At the r2SCAN+rVV10 level, C₁₁H₁₁NO₄ [P1̄, #2] shows an average electron effective mass of 21.00 m_e.
According to r²SCAN, Ba₂Ru₂As₂N [C2/m, #12] has an As 4p orbital occupancy per atom of 3.9, an occupied As 4p band center relative to the Fermi level of -3.61 eV, a N 2p orbital occupancy per atom of 4.0 and an occupied N 2p band center relative to the Fermi level of -5.01 eV.
At the r²SCAN level, CrCo₂Ru [P4/mmm, #123] shows a magnetic moment of 0.40 Bohr magnetons per atom.
At the r²SCAN level, Ag4USe5 [I4/m] shows a density of states at the Fermi energy including spin-orbit interaction of 0.32 per eV per atom.